compound	case	theory	remark	shortest bond from adsorbate O to surface Mo [Å]	O-H bond length within the adsorbate [Å]
OH on Mo(110) precovered with 1.7 ethylbenzene molecules per nm²	1.75 nm² cell, PhEt: ethylbenzene	rev-vdW-DF2	the search may have missed a lower arrangement of the layer	2.15	0.97